Simulation summary

Calculations on perovskite BaZrO3:Sn (6 Sn_Zr per 8 f.u.) (one special quasirandom structure, stress-free) with GGA-PBEsol (remark: not checked against measurements) yield a total energy relative to the perovskite end members (0.25 BaZrO3 + 0.75 BaSnO3) of -61.1 meV per formula unit.